First-principles data

At the r2SCAN on HSE06 geometries level, Au on Si's site next to Ga on Si's site in diamond cubic Si (Fd-3m) (charge 0, spin 1, about C3v symmetry) (remark: the ground state is unsure) shows a net unpaired spin on all gold atoms combined of 0.31 electrons, a net unpaired spin on all gallium atoms combined of 0.02 electrons and a net unpaired spin on all silicon atoms combined of 1.66 electrons.